Simulation summary

GaZr₃ in Pm-3m, no. 221 / SevenNet-0 (machine-learned potential) / shear modulus (Hill average) 14.42 GPa / Young's modulus (Hill average) 41.30 GPa / elastic constant C11 119.3 GPa / elastic constant C12 92.49 GPa / elastic constant C44 15.13 GPa / Poisson's ratio (Hill average) 0.432
C₂Ta in P6/mmm, no. 191 / vdW-DF-C09 / volume 9.1 Å³/atom
AsBGaP in Pmm2, no. 25 / PET-MAD-S 1.6 (machine-learned potential) / shear modulus (Hill average) 75.38 GPa / Young's modulus (Hill average) 182.3 GPa / Poisson's ratio (Hill average) 0.209 / Vickers hardness (empirical estimate) 11.38 GPa / longitudinal speed of sound in a polycrystal 6.652 km/s / transverse speed of sound in a polycrystal 4.034 km/s
CaCu₂GeS₂Se₂ in C2, no. 5 / HSE12 / theoretical band gap 2.58 eV
SeTe₅Zn₆ in C2/m, no. 12 / DFT-HSE06 / theoretical band gap 0.00 eV
FeTe₅ in Cmmm, no. 65 / DFT-PBEsol / density 6.979 g/cm³ / mean distance to the nearest neighbour 2.788 Å / lattice constant a 3.859 Å / lattice constant b 14.50 Å / lattice constant c 5.901 Å / mean distance from the Fe site to its 6 nearest neighbours 2.700 Å
NiS₆V₂ in C2/m, no. 12 / r2SCAN+D3(BJ) / density of states within about 0.2 eV of the Fermi level 0.570 states/eV per atom
Hf3Nb3Pt2 in Pmm2 / DFT-HSE06 / theoretical band gap 0.00 eV